First-principles data

compound, space group, system, functional, remark, result
ordered WS₁.₅Te₀.₅, "Cm, no. 8", "2D sheet, 3 layers thick", optB86b-vdW, doubtful, work function 5.9 eV
Al₄MoNbNi₂, "P4̄m2, no. 115", "neutral nickel-on-aluminum antisite (next to 4 Al, 4 Nb and 4 Ni), supercell size: 32 atoms", GGA-PBEsol, -, density of states within about 0.4 eV of the Fermi level 0.815 states/eV per atom
Ga₂In₆Se₅Te₃, "P3m1, no. 156", "neutral indium vacancy defect (site 4 of 6), supercell size: 48 atoms", HSE06+D3(BJ), -, calculated gap between filled and empty levels 0.000 eV
C₂GeHf₄P, "P6̄m2, no. 187", -, r2SCAN meta-GGA, -, density of states within about 0.4 eV of the Fermi level 0.297 states/eV per atom
Fe₃Ga, "Pm3̄n, no. 223", "cadmium replacing gallium, on 1 of 8 sublattice sites", PBEsol+DMFT, -, largest lasting moment of a d shell in the paramagnet 1.615 μB; largest instantaneous moment of a d shell 2.261 μB
B₃C₃Mo₄Sc₄, "P1̄, no. 2", -, r2SCAN meta-GGA, -, volume 14 Å³/atom
CsK₄S₄Tl₃, "Pm, no. 6", -, TASK, -, mean electron mass 0.75 m_e
NaS₂Ti, -, "thin (112̄0)-oriented layer, around 10 Å in thickness", r2SCAN meta-GGA, -, density of states within about 0.2 eV of the Fermi level 0.408 states/eV per atom